Calculated properties

Q: What does r2SCAN give for hexagonal SiC (4H, P6₃mc) containing 3.8×10²⁰ Te atoms/cm³ in place of 0.781% of the Si atoms (periodic array of neutral dopants, site beside 4 C (hexagonal), at the undoped r2SCAN lattice, a competing form, moved to the site beside 4 C (quasi-cubic), site symmetry m) (remark: not checked against measurements)?
A: The energy relative to the preferred form with site symmetry 3m is -0.02 eV, the mean nearest-neighbor distance of Te is 2.136 Å, the shortest nearest-neighbor distance of Te is 2.108 Å, the longest nearest-neighbor distance of Te is 2.222 Å and the displacement of Te from the lattice site is 0.36 Å.

Task: estimate the r2SCAN result for Fd-3m diamond doped to a level of 2.8×10²¹/cm³ by replacing 1.56% of its C with N (periodic array of neutral dopants, at the undoped r2SCAN lattice, a competing form, site symmetry -43m) (remark: not checked against measurements).
Answer: energy relative to the preferred form with site symmetry 3m 0.83 eV, mean nearest-neighbor distance of N 1.593 Å and displacement of N from the lattice site 0.00 Å